Calculated properties

Within r²SCAN, a Zn atom (bonded to 4 O; 3.21 Å from the defect) at interstitial H (charge -1; as H on metal; nearest metals Zn at 1.8 Å, In at 1.9 Å, Zn at 2.9 Å, Ga at 3.0 Å and Zn at 3.2 Å) in amorphous In-Ga-Zn oxide (In:Ga:Zn = 1:1:2) (remark: such values missed their lab check; a learned potential made the glass; usually not the lowest form at this charge) is found to have a C_Q(⁶⁷Zn) of 29.4 MHz and a quadrupolar asymmetry parameter η_Q of 0.17.

A Zn atom (bonded to 3 O; to 4 O without the defect; 2.65 Å from the defect) at an O vacancy (charge 0; the missing O was bonded to 1 In, 1 Ga and 1 Zn; nearest metals In at 1.6 Å, Ga at 1.6 Å, Zn at 2.7 Å, Zn at 3.1 Å and Ga at 3.4 Å) in glassy InGaZnO4 was studied in r²SCAN (remark: such values missed their lab check; a learned potential made the glass), where its C_Q(⁶⁷Zn) equals 41.8 MHz and its quadrupolar asymmetry parameter η_Q equals 0.60.

A Zn atom (bonded to 4 O at 1.97 to 2.06 Å) in amorphous In-Zn oxide (In:Zn = 1:3) (defect-free, quenched sample 4) was studied in HSE06 on r²SCAN geometries (remark: such values missed their lab check; a learned potential made the glass), where its C_Q(⁶⁷Zn) equals 35.7 MHz.

A Zn atom (bonded to 4 O at 1.92 to 2.25 Å) in amorphous gallium zinc oxide with an atomic Ga:Zn ratio of 1:1 (defect-free, melt-quenched sample 2) was studied in HSE06 on r²SCAN geometries (remark: such values missed their lab check; a learned potential made the glass), where its C_Q(⁶⁷Zn) equals 30.0 MHz.

Within LAK on r²SCAN geometries, a Zn atom (with a share of the trapped electrons; neighbours O at 1.96, 2.00 and 2.04 Å; nearest metal Ga at 2.46 Å; 1.52 Å from the defect) at an O vacancy (charge 0; the missing O was bonded to 1 In, 1 Ga and 2 Zn; nearest metals Ga at 1.5 Å, Zn at 1.5 Å, Zn at 2.3 Å, In at 2.7 Å and Ga at 3.4 Å) in amorphous indium gallium zinc oxide with an atomic ratio of In:Ga:Zn = 1:3:2 (remark: such values missed their lab check; a learned potential made the glass; the sign means little, as η is near 1) is found to have a C_Q(⁶⁷Zn) of -13.3 MHz and a quadrupolar asymmetry parameter η_Q of 0.94.

Within r²SCAN, a Zn atom (neighbours O at 1.92, 1.99 and 2.00 Å; H at 1.58 Å; nearest metal In at 3.02 Å; 1.58 Å from the defect) at an O vacancy holding one H (charge -1; as H on metal; the missing O was bonded to 1 In, 1 Ga and 2 Zn; nearest metals Zn at 1.6 Å, In at 2.0 Å, In at 2.2 Å, Zn at 2.3 Å and Ga at 3.0 Å) in amorphous indium gallium zinc oxide with an atomic ratio of In:Ga:Zn = 4:2:3 (remark: such values missed their lab check; a learned potential made the glass; it may ionize in a larger cell; metals trap two of the electrons, and in HSE06 such forms are almost never as stable as charge +1) is found to have a C_Q(⁶⁷Zn) of -20.1 MHz and a quadrupolar asymmetry parameter η_Q of 0.57.

Within LAK on r²SCAN geometries, a Zn atom (bonded to 4 O; 3.73 Å from the defect) at an O vacancy holding one H (charge -1; as H on metal; the missing O was bonded to 4 Zn; nearest metals Zn at 1.4 Å, Zn at 1.6 Å, Zn at 1.8 Å, Zn at 2.2 Å and Zn at 3.6 Å) in amorphous gallium zinc oxide with an atomic Ga:Zn ratio of 1:5 (remark: such values missed their lab check; a learned potential made the glass; metals trap two of the electrons, and in HSE06 such forms are almost never as stable as charge +1) is found to have a C_Q(⁶⁷Zn) of 19.6 MHz.

Within r²SCAN, a Zn atom (bonded to 4 O; 2.58 Å from the defect) at an O vacancy holding two H (charge +2; as one H on metal and a hydroxyl; the missing O was bonded to 4 In; nearest metals In at 2.0 Å, In at 2.1 Å, In at 2.4 Å, In at 2.6 Å and In at 3.5 Å) in amorphous indium zinc oxide with an atomic In:Zn ratio of 1:1 (remark: such values missed their lab check; a learned potential made the glass) is found to have a C_Q(⁶⁷Zn) of -21.6 MHz and a quadrupolar asymmetry parameter η_Q of 0.78.

A Zn atom (bonded to 4 O; 2.92 Å from the defect) at an O vacancy holding one H (charge +1; as H on metal; the missing O was bonded to 1 In, 1 Ga and 2 Zn; nearest metals Zn at 2.0 Å, Zn at 2.0 Å, Ga at 2.2 Å, In at 2.9 Å and Zn at 3.1 Å) in amorphous indium gallium zinc oxide with an atomic ratio of In:Ga:Zn = 2:1:2 was studied in HSE06 on r²SCAN geometries (remark: such values missed their lab check; a learned potential made the glass; includes a lasting rearrangement of the glass), where its C_Q(⁶⁷Zn) equals 11.3 MHz.

A Zn atom (bonded to 3 O; to 4 O without the defect; 1.83 Å from the defect) at an O vacancy (charge 0; the missing O was bonded to 2 In and 2 Zn; nearest metals In at 1.6 Å, Zn at 1.8 Å, Zn at 2.1 Å, In at 2.3 Å and Ga at 3.7 Å) in amorphous indium gallium zinc oxide with an atomic ratio of In:Ga:Zn = 5:1:6 was studied in LAK on r²SCAN geometries (remark: such values missed their lab check; a learned potential made the glass; the sign means little, as η is near 1), where its C_Q(⁶⁷Zn) equals 27.4 MHz.

A Zn atom (bonded to 3 O and 1 H; to 4 O without the defect; 1.56 Å from the defect) at an O vacancy holding one H (charge -1; as H on metal; the missing O was bonded to 1 In and 3 Zn; nearest metals Zn at 1.6 Å, Zn at 1.8 Å, In at 2.0 Å, Zn at 2.1 Å and Zn at 3.5 Å) in amorphous indium gallium zinc oxide with an atomic ratio of In:Ga:Zn = 1:1:4 was studied in HSE06 on r²SCAN geometries (remark: such values missed their lab check; a learned potential made the glass; it may ionize in a larger cell; metals trap two of the electrons, and in HSE06 such forms are almost never as stable as charge +1), where its C_Q(⁶⁷Zn) equals 24.0 MHz.

Within r²SCAN, a Zn atom (with a share of the trapped electrons; neighbours O at 1.96, 1.98 and 2.03 Å; nearest metal Ga at 2.52 Å; 1.53 Å from the defect) at an O vacancy (charge 0; the missing O was bonded to 1 Ga and 3 Zn; nearest metals Zn at 1.5 Å, Ga at 1.5 Å, Zn at 2.0 Å, Zn at 2.3 Å and Zn at 3.4 Å) in amorphous indium gallium zinc oxide with an atomic ratio of In:Ga:Zn = 1:3:6 (remark: such values missed their lab check; a learned potential made the glass) is found to have a C_Q(⁶⁷Zn) of 14.4 MHz and a quadrupolar asymmetry parameter η_Q of 0.36.

Within r²SCAN, a Zn atom (bonded to 4 O at 1.98 to 2.04 Å) in amorphous indium zinc oxide with an atomic In:Zn ratio of 1:5 (defect-free, melt-quenched sample 1) (remark: such values missed their lab check; a learned potential made the glass) is found to have a C_Q(⁶⁷Zn) of -18.4 MHz and a quadrupolar asymmetry parameter η_Q of 0.54.

Within HSE06 on r²SCAN geometries, a Zn atom (bonded to 4 O at 1.92 to 2.13 Å) in amorphous indium gallium zinc oxide with an atomic ratio of In:Ga:Zn = 2:2:1 (defect-free, melt-quenched sample 8) (remark: such values missed their lab check; a learned potential made the glass) is found to have a C_Q(⁶⁷Zn) of 29.7 MHz.

Within HSE06 on r²SCAN geometries, a Zn atom (bonded to 5 O; to 4 O without the defect; 3.56 Å from the defect) at an O vacancy holding two H (charge 0; as two H on metals; the missing O was bonded to 1 In, 1 Ga and 2 Zn; nearest metals Zn at 1.9 Å, Ga at 1.9 Å, Zn at 2.2 Å, In at 2.8 Å and Ga at 3.4 Å) in amorphous indium gallium zinc oxide with an atomic ratio of In:Ga:Zn = 3:1:2 (remark: such values missed their lab check; a learned potential made the glass; the sign means little, as η is near 1) is found to have a C_Q(⁶⁷Zn) of -17.4 MHz.